First-principles data

CrTi23O48 (space group Cm) was studied in r²SCAN, where its density equals 3.74 g/cm³, its energy above competing phases equals 10 meV/atom and its cohesive energy equals 6.71 eV/atom.
Within r²SCAN, Ba4Hf3O10 (space group I4/mmm) is found to have a net magnetic moment of 0.0 μB per atom.
Sc2 Se2 Te1 (space group #166) was studied in r²SCAN, where its electronic permittivity by r2SCAN equals 9.57.
Ge2 Mg1 Nd2 (space group #127) was studied in r²SCAN, where its density equals 6.21 g/cm³, its energy above competing phases equals -30 meV/atom and its states at Fermi level equals 0.33 per eV per atom.